Computed values

DFT (PBE) predicts that Ge₂SiN₄ (010) in P2₁/m (4.6 Å thick film) has an EA of 5.50 eV.
hybrid DFT (HSE06) gives Mo₂WS₆ in Cm a calculated smallest valence-to-conduction band gap at the same k-point of 1.471 eV.
DFT (PBEsol) predicts that a Zn(Ga) center in GaLi₂ in Cmcm (substituted fraction x = 1/12) has a N(E) within ~0.4 eV of EF of 0.261 states/eV per atom.
r2SCAN+rVV10 predicts that a neutral Fᵢ center in ordered W₀.₅Mo₀.₅Te₁.₂₅S₀.₂₅Se₀.₅ in Cm (24-atom supercell, referenced to the pure elements) has an E_form of -1.52 eV.
r2SCAN+D3(BJ) gives SnTiHf₄S₁₂ in P1̄ a directionally averaged hole effective mass (harmonic mean) of 0.765 m0 and a mixing enthalpy with respect to C2/m Hf₂SnS₆ and C2/m Hf₂TiS₆ of 12.63 meV/atom.
PBE+D3(BJ) gives ordered InGa₀.₅Al₀.₅O₃ in P6̄m2 (remark: doubtful: it includes the strain energy of another functional's geometry) an enthalpy of formation of -2.02 eV atom⁻¹.
DFT (PBEsol) gives a neutral Ga-on-As antisite in luzonite-type In3GaAs4 in P-43m (32-atom cell, from the pure elements) (remark: doubtful: it includes the strain energy of another functional's geometry) an E_form of 1.87 eV.
DFT (r2SCAN) gives a neutral Zr vacancy in Zr2Ti3N5 in C2/m (30-atom cell) a N(E) within ~0.4 eV of EF of 0.305 states/eV per atom.
DFT (PBE) gives ordered In₀.₂₅Ga₀.₇₅Sb₀.₇₅As₀.₂₅ in Amm2 (remark: doubtful) a θD from elastic constants of 228.5 K.
PBE0 gives NaSi₂N₃ in Cmc2₁ a calculated energy gap of 6.47 eV.
PET-OMAD-S (machine-learned potential) predicts that VTi₂CN₂ (101̄0) in P3̄m1 (10.4 Å thick film) has a γ_surf of 3.08 J/m2.
Measurements on VO2 (P21/c) find a work function of 4.81 eV. DFT (PBEsol) predicts that rutile vanadium(IV) oxide (100) (4.5 Å thick film) has a WF of 5.41 eV.